First-principles data

zinc blende AlP (#216), tantalum on the aluminum site, net charge +2 per defect, number density 1 x 10^20/cm^3, scattering by free charge carriers excluded | r2SCAN + T-matrix and Boltzmann transport (remark: this method missed its lab check on dopants that give free carriers; the defect's scattering is probably a little low) | phonon thermal conductivity at 200 K 41.8 W/m·K | phonon thermal conductivity at 400 K 27.2 W/m·K | phonon thermal conductivity at 600 K 20.6 W/m·K
adsorbate-free Ru(0001), band of the antisymmetric C-H stretch of CH3 bonded to N (the 3rd highest in wavenumber of 3 such; one mode per cell) at the reacting site after the step Ta(NMe2)5 → Ta(NMe2)4* + NMe2*, 1.0 nm² per periodic cell | r2SCAN+rVV10 (remark: not checked against measurements; the product may have lower forms) | surface-normal component of the infrared intensity per cell 1.2 km/mol
HfZrO4 (Pc), N on O's site next to Ta on Hf's site, an ordered alloy, in its lowest form at each charge | HSE06 (remark: not checked against measurements) | formation energy relative to the unstrained crystal at -1.5% hydrostatic volume strain, defect charge 0 -37 meV | formation energy relative to the unstrained crystal at +1.5% hydrostatic volume strain, defect charge 0 34 meV | formation energy at -2% (001) biaxial strain relative to the unstrained crystal, q = 0 -87 meV | formation energy at +2% (001) biaxial strain relative to the unstrained crystal, q = 0 62 meV | ΔE_f (q = 0) at -1% strain under uniaxial stress along [100] -10 meV | ΔE_f (q = 0) at +1% strain under uniaxial stress along [100] 8 meV
HfF4(100) facet, ligand transfer F* + AlCl(CH3)2 → CH3* + AlFCl(CH3), which hands CH3 to a top Hf atom (originally bonded to 6 F; already with 2 CH3 in place of as many F), 1.52 nm² slab cell | r2SCAN+rVV10 (remark: not checked against measurements; other bonds change too) | reaction energy with products still adsorbed, relative to the separated reactants -0.70 eV